{"formula": "RuAl(110) (clean surface)", "case": "surface Ru atom (bonded to 6 Al and 4 Ru, and to Cl of the adsorbate; 0.1 Å above the adsorbate-free surface's top heavy atom) beside intact adsorbed HCl, surface coverage 1.00 nm⁻²", "xc": "RPBE ΔSCF on r2SCAN+rVV10 geometries", "remark": "its lab check passed, but had no case like this; at best metastable, as a reacted form is lower", "core-level Ru 3d5/2 binding-energy shift (relative to the substrate's own line) [eV]": 0.05}